Computed values

Calculations on niobium metal (Nb) with PBEsol yield a density of states within about 0.2 eV of the Fermi energy of 1.467 states/eV per atom, a mean Fermi speed of 5.752 10⁵ m/s, a GH of 33.29 GPa, a modulus of elasticity (Hill average) of 94.16 GPa, an elastic stiffness coefficient c11 of 270.2 GPa and an elastic stiffness coefficient c12 of 140.0 GPa. Experimentally, it has a shear modulus of 37.5 GPa (bcc, polycrystal, 298 K, commercial purity), a Young's modulus of 110 GPa (bcc), a C11 of 247.4 GPa (bcc, single crystal, ultrasonic) and a C12 of 134 GPa (cubic, single crystal, 298 K).

Calculations on FeMoSi2 in P21 (+2% biaxial strain in the (001) plane) with PBEsol yield a density of states within about 0.2 eV of the Fermi energy of 0.790 states/eV per atom, a degree of spin polarisation around EF of 5.41 %, a largest local spin magnetic moment μ_spin of 0.389 Bohr magnetons, a strain energy of 9.905 meV atom⁻¹ and an average in-plane stress (σxx + σyy)/2 (tensile > 0) of 6.375 GPa.